[sX-LDA] tetragonal InVO4 (space group No. 88): theoretical E_g = 3.10 eV
[r2SCAN+SOC] orthorhombic PdGe: theoretical E_g = 0.00 eV
[rVV10] monoclinic CuSF (space group No. 12): V/N = 15.4 A^3/atom
[MACE-MPA-0 (machine-learned potential)] tetragonal Zr2Fe (space group No. 139): E_form = -0.09 eV atom⁻¹